Crystal, Functional, Remark, Activation energy including any defect formation [eV]
F diffusion in bulk hcp Ru, RPBE, the same calculation in r2SCAN missed its lab check, 1.95
diffusion of gallium in bulk copper, RPBE, the same calculation in r2SCAN missed its lab check, 1.61